Simulation summary

According to RPA on RPBE's orbitals, for r2SCAN+rVV10's lowest face, zinc telluride has a surface energy in the random phase approximation of 0.39 J/m^2.
At the the study of adsorption in HSE06+D4 (starting from r2SCAN+rVV10's structures) level, the (100) Cd1 F6 U1 surface (space group Fm-3m) shows an E_ads of CO (HSE06+D4) of -0.40 eV.